Computed values

Task: estimate the PW91 result for a thin film exposing the (100) face of GaSn (≈11 Å thick, Sn → Ge substitution at the outermost Sn sites).
Answer: E_vac − EF 4.25 eV

Task: estimate the hybrid DFT (HSE06) result for a (0001)-oriented surface of rhombohedral rhodium(III) oxide (Rh₂O₃) (space group R3̄c) (film thickness 9.4 Å).
Answer: valence band maximum below the vacuum level 6.10 eV

Task: estimate the DFT (r2SCAN) result for trigonal K₃NaTe₂O₈ (space group P3̄m1) (remark: doubtful: it includes the strain energy of another functional's geometry).
Answer: formation energy from the elements -1.56 eV atom⁻¹

Task: estimate the PBE+D3 result for the (100) surface of GaAl4As5 (space group I-4) (4.5 Å film) (remark: doubtful: it includes the strain energy of another functional's geometry).
Answer: specific surface energy 1.35 J m⁻²

Task: estimate the PET-OMat-S (machine-learned potential) result for cubic sodium auride (NaAu) (space group Pm3̄m).
Answer: ΔH_mix from the Im3̄m end members Au and Na -265.8 meV/atom

Task: estimate the MACE-MPA-0 (machine-learned potential) result for monoclinic Ge₃SnSi₂N₈ (space group Pm).
Answer: K0 148 GPa

Task: estimate the revTPSS result for a neutral Si vacancy in Ge3Si3N8 (space group P-6) (28-atom cell) (remark: doubtful: the moment doesn't fit the electron count, so bands are partly filled on this k-mesh).
Answer: total spin moment ms of the cell 1.783 μ_B and maximum site-projected spin moment 0.729 μ_B

Q: What does rev-vdW-DF2 give for monoclinic TaSnSi₈C₁₀ (space group Pm) (remark: doubtful: it includes the strain energy of another functional's geometry)?
A: The formation energy from the elements is -0.01 eV atom⁻¹.

Q: What does PET-MAD-S 1.6 (machine-learned potential) give for rhombohedral Au₃AsS₃ (space group R3c)?
A: The mean atomic volume is 22.2 Å³ per atom.

Task: estimate the BLYP result for a Cd_{Al} center in orthorhombic Ti₂GaAl (space group Pmmm) (25% Cd doping).
Answer: D(E) averaged from about 0.4 eV below to about 0.4 eV above EF 0.831 states/eV per atom

Q: What does DFT (PBE) give for rhombohedral InAlO₃ (space group R32)?
A: The K0 is 187 GPa.

Q: What does DFT (PBEsol) give for the (10-10) surface of hcp Cd (space group P63/mmc) (12.7 Å film) (remark: doubtful)?
A: The D(E) averaged from about 0.2 eV below to about 0.2 eV above EF is 0.382 states/eV per atom.

Task: estimate the DFT (r2SCAN) result for a (110)-oriented surface of tetragonal RuNiAl₂ (space group P4/mmm) (film thickness 4.2 Å).
Answer: specific surface energy 2.26 J m⁻²

Q: What does PBE+D3(BJ) give for a (101̄0)-oriented surface of trigonal Cu₂InAlO₄ (space group P3̄m1) (film thickness 13.3 Å)?
A: The valence band maximum below the vacuum level is 4.86 eV.

Task: estimate the DFT (LDA) result for a (0001)-oriented surface of rhombohedral bismuth (space group R3̄m) (film thickness 19.2 Å).
Answer: average nearest-neighbor distance 3.054 angstrom, separation of the film's two opposite outermost atomic planes 17.05 angstrom and minimum nearest-neighbour distance 3.052 angstrom

Q: What does PET-OMat-S+D3(BJ) (machine-learned potential) give for an ultrathin sheet of rhombohedral tungsten disulfide (1-layer slab)?
A: The formation energy from the elements is -0.86 eV atom⁻¹.

Task: estimate the DFT (PBE) result for cubic K₈Se₃S (space group Pm3̄m).
Answer: mean clamped-ion dielectric constant 3.255, long-wavelength index of refraction (isotropic average) 1.804 and optical anisotropy Δn (ne − no) 0.000

Q: What does PET-OMAD-S (machine-learned potential) give for a Na_{Hf} center in trigonal HfTaNbC₃ (space group P3m1) (on 1 of 4 sublattice sites)?
A: The substitution energy is 5.33 eV.

Task: estimate the WC result for a Si_{Ga} center (next to 1 N) in trigonal Ga₂NP (space group P3m1) (25% Si doping) (remark: doubtful).
Answer: D(E) averaged from about 0.4 eV below to about 0.4 eV above EF 0.192 states/eV per atom

Q: What does rVV10 give for a neutral V_{S} center (site 7 of 8) in trigonal NbW₂MoS₈ (space group P3m1) (36 atoms per supercell)?
A: The D(E) averaged from about 0.4 eV below to about 0.4 eV above EF is 0.250 states/eV per atom.

Q: What does DFT (PBEsol) give for a neutral Teᵢ center in monoclinic BeHgZn₂Te₄ (space group Pm) (32-atom simulation cell, with respect to the elemental phases)?
A: The formation energy E_f is 1.43 eV.

Q: What does DFT (r2SCAN) give for triclinic Mg₃In₂SiO₈ (space group P1)?
A: The calculated largest spacing between adjacent energy levels near the Fermi level is 3.028 eV and the calculated ε(lowest unoccupied) − ε(highest occupied) is 3.028 eV.

Q: What does DFT (PBE) give for a (001)-oriented surface of orthorhombic SrCuO₂ (film thickness 6.0 Å)?
A: The D(E) averaged from about 0.2 eV below to about 0.2 eV above EF is 0.725 states/eV per atom.

Q: What does DFT (PBEsol) give for In2SbP (space group P-4m2)?
A: The mean atomic volume is 29.6 Å³ per atom.